Calculated properties

| compound | space group | system | theory | result |
|---|---|---|---|---|
| Ta2CrRu | Fm-3m | Cu substituting for Ru, 1 in 8 | DFT (r2SCAN) | density of electronic states g(E) within roughly 0.4 eV on either side of the Fermi level 0.384 states/eV per atom |
| rhombohedral ScRh₃Si₇ (scandium rhodium silicide) | R3̄c | Al-for-Si substitution (9-fold site), site fraction 1/28 | r2SCAN+SOC | density of electronic states g(E) within roughly 0.4 eV on either side of the Fermi level 0.095 states/eV per atom |
| WAl12 | Im-3 | Ti substituting for Al, 4.17% Ti | hybrid DFT (HSE06) | density of electronic states g(E) within roughly 0.4 eV on either side of the Fermi level 0.303 states/eV per atom |
| tetragonal FeIrO₄ (iron iridium oxide) | I4₁md | Ga-for-Fe substitution, site fraction 1/4 | r2SCAN+rVV10 | density of electronic states g(E) within roughly 0.4 eV on either side of the Fermi level 0.402 states/eV per atom; spin polarisation near the Fermi level 4.83 %; maximum atom-resolved spin moment 3.862 μ_B |
| tetragonal TaZn₃ intermetallic | P4/mmm | - | BEEF-vdW | density of electronic states g(E) within roughly 0.4 eV on either side of the Fermi level 0.269 states/eV per atom |
| CoNi2Ga6 | P-3m1 | neutral Co-on-Ni antisite, 36-atom cell | DFT (r2SCAN) | density of electronic states g(E) within roughly 0.4 eV on either side of the Fermi level 0.498 states/eV per atom |
| tetragonal YIrPtSi₂ (yttrium iridium platinum silicide) | P4/nmm | neutral Si vacancy (5-fold site), 40-atom host supercell | TASK | density of electronic states g(E) within roughly 0.4 eV on either side of the Fermi level 0.289 states/eV per atom |
| BaAuZn2Si | I4mm | In substituting for Zn, 1 in 10 | optB88-vdW | density of electronic states g(E) within roughly 0.4 eV on either side of the Fermi level 0.376 states/eV per atom |
| L12 VCo₃ | - | - | HSEsol | density of electronic states g(E) within roughly 0.4 eV on either side of the Fermi level 0.342 states/eV per atom |
| orthorhombic Sr₅InGe₂ (strontium indium germanide) | Fmmm | neutral Ge-on-In antisite defect, 32-atom host supercell | r2SCAN+D3(BJ)-ATM | density of electronic states g(E) within roughly 0.4 eV on either side of the Fermi level 0.669 states/eV per atom |
| hexagonal MgTa₃B₈ (magnesium tantalum boride) | P6/mmm | Ca-for-Mg substitution, site fraction 1/4 | r2SCAN+SOC | density of electronic states g(E) within roughly 0.4 eV on either side of the Fermi level 0.225 states/eV per atom |
| monoclinic GaAlNAs | Cm | Pb-for-Ga substitution (next to 3 N), site fraction 1/9 | DFT (r2SCAN) | density of electronic states g(E) within roughly 0.4 eV on either side of the Fermi level 0.110 states/eV per atom |